First-principles data

Within r²SCAN, interstitial Ni in Cu2O (space group Pn-3m) is found to have a Q_Bader(Ni), q = +1 of 0.34 e and a Q_Bader(Ni), q = 0 of 0.40 e.

Within LC-ωPBE-D3(BJ)/SMD//B3LYP-D4, the aqueous cleavage of the Ge-H bond of Ge(SiH3)2(OH)-H (a cluster model of SiGe) by OH⁻ (3 further explicit waters, etchant at 1 mol/L, associative path) (remark: this method missed its lab check; rough, as its top isn't a saddle; ωB97M-V's barriers for Ge and SiGe are far above those from measured etch rates) is found to have a Δ‡G at 25 °C (greatest increase from the reactants or any preceding local minimum) of 107.3 kJ/mol and a log10 of the Eyring rate constant per bond (s⁻¹) at 25 °C and 1 M etchant of -6.0.

Within r2SCAN+rVV10, Mg and Hf co-doped wurtzite GaN (8.33% and 8.33% of cation sites, respectively) (zero stress, one Ga40Mg4Hf4N48 special quasirandom structure (SQS)) is found to have a mean net Bader charge of Ga of 1.66 e, a mean net Bader charge of Mg of 1.70 e, a mean net Bader charge of Hf of 2.33 e and a mean net Bader charge of N of -1.72 e.

HfCl4 adsorbed on a full inhibitor layer of HCOOH (bound by HCOOH + NH2* → CHO2* + NH3; 4.3 per nm²), less one molecule per cell, on amorphous Si3N4 with surface densities of 4.3 NH2 and 4.3 NH per nm² (surface cell area 1.16 nm², p = 10 Pa) was studied in transition-state theory on optB88-vdW//r2SCAN+rVV10 (remark: not checked against measurements; one patch of a glass that a learned potential made; the slab has a lower form; with estimated vibrations), where its log10 θ_eq of the intact molecule at 250 °C, neglecting reactions equals 0.0.

Within transition-state theory on optB88-vdW//r2SCAN+rVV10, the reaction HfCp(NMe2)3 → C11H22HfN3* + H* (by C-H scission; HfCp(NMe2)3 = (cyclopentadienyl)tris(dimethylamido)hafnium) at a full inhibitor layer of CF3COOH (bound by CF3COOH → C2O2F3* + ½ H2; 6.3 per nm²), less one molecule per cell, on clean Ru(0001) (surface cell area 1.57 nm², p = 10 Pa) (remark: not checked against measurements; the adsorbed precursor is ionized, so this holds only at about one per cell; with estimated vibrations) is found to have an Arrhenius activation energy referenced to the adsorbed state at 250 °C of 1.54 eV and a log10 of the surface reaction rate constant relative to the adsorbed state, k in s⁻¹, T = 250 °C of -6.5.

Within ωB97M-V without VV10//ωB97X-D3(BJ), gaseous Hf(MeCp)(NMe2)2 (name: bis(dimethylamido)(methylcyclopentadienyl)hafnium) is found to have a total dipole moment of 0.29 D.

Within PBEsol on r2SCAN+rVV10 geometries, Ca-alloyed SrTiO3 perovskite with 4 Ca on the Sr sublattice per 8 formula units (single SQS, (110) film under -2% biaxial strain, space group Pm, pseudocubic axes a ≤ b) (remark: not checked against measurements; for one orientation of the dopants) is found to have a mean Z*_aa(Sr) of 2.52 e, a mean Born charge of strontium in the b direction of 2.67 e, an average dynamical effective charge of strontium in the c direction of 2.46 e, a mean Z*_aa(Ca) of 2.56 e, a mean Born charge of calcium in the b direction of 2.46 e and an average dynamical effective charge of calcium in the c direction of 2.58 e.

Within r2SCAN+rVV10, the reaction Cl* + H* → HCl(g) (recombinative desorption) at the two atoms of one dimer (Ge-Cl and Si-H) on hydrogen-passivated (2×1) reconstruction of the germanium (001) surface, outside the reaction site (lateral cell area of 2.56 nm²) (remark: not checked against measurements) is found to have a reaction energy to the separated products of 2.46 eV, a reaction energy with products still adsorbed of 2.32 eV and a desorption energy E_des (gaseous product) of 0.14 eV.

SiH3N(CH3)2 adsorbed on Ni/Si-terminated NiSi(111) precovered with 1.7 CH2CHCH2 per nm² (1.16 nm² cell) was studied in RPBE//rev-vdW-DF2 (remark: the same calculation in rev-vdW-DF2 missed its lab check on clean surfaces; an adsorbed state may be short-lived; it may split as it lands; it binds differently on the clean surface), where its coverage-induced change in adsorption energy from the clean surface (positive if weaker) equals 0.44 eV.

gaseous Cu(NEt2) (name: (diethylamido)copper) was studied in ωB97M-V//ωB97X-D3(BJ), where its E(cation//cation) − E(cation//neutral) equals -0.24 eV and its energy change of the anion on relaxation from the neutral geometry equals -0.06 eV.

the gas-phase reaction HfF2Cl2 → HfFCl2 + F was studied in a collision-limit estimate on r2SCAN-D4//PBE0-D3(BJ) (remark: not checked against measurements), where its maximum possible log10 k∞ at 200 °C, k∞ in s⁻¹ equals -55.6, its maximum possible log10 k∞ at 300 °C, k∞ in s⁻¹ equals -42.9 and its maximum possible log10 k∞ at 400 °C, k∞ in s⁻¹ equals -34.0.

The reaction B-N + NH3 → B-NH2 + H-N of one molecule with one B-N bond in amorphous SiBCN network in which 8% of the atoms are hydrogen (simulation cell Si28B24N54C8H10) (one 1.51 Å bond screened for low product energy, nearest neighbours 3 N for the attacked B and 1 B plus 2 Si for the leaving N, whose remaining bonds lie 96° and 105° from this one) was studied in rev-vdW-DF2 on r2SCAN+rVV10 geometries (remark: the same calculation in r2SCAN+rVV10 missed its lab check on reaction energies; the glass is a bond-switching model; this glass's gap and easiest reactions may be those of defects), where its reaction energy ΔE referenced to the isolated molecule and the bare glass, negative if favorable equals -2.18 eV.